First-principles data

| Compound | Space group | Method | Maximum local moment m_max [μB] | Magnetic polarization J [T] | Absolute value of the spin polarization at E_F [%] | Magnetic energy difference ΔE = E_other − E_FM (lowest-energy other order) [meV per magnetic atom] |
|---|---|---|---|---|---|---|
| MnCo₂CuC | P4/mmm | r²SCAN | 4.03 | 1.50 | 38 | 50 |